reduced-density amorphous InGaZnO4 (ρ = 5.24 g cm⁻³), In atom (neighbours O at 2.02, 2.06, 2.06 and 2.09 Å; nearest metal Ga at 3.29 Å; 2.39 Å from the defect) at an O vacancy (charge +2; the missing O was bonded to 1 In, 1 Ga and 1 Zn; nearest metals Ga at 2.1 Å, In at 2.4 Å, Zn at 2.4 Å, Zn at 2.8 Å and In at 3.2 Å)
functional: r2SCAN ΔSCF
remark: not checked against measurements; a learned potential made the glass; without the cell's charged background, about 0.2 eV higher per unit of positive charge
XPS chemical shift ΔE_b of the In 3d level relative to its mean in the defect-free film: 0.34 eV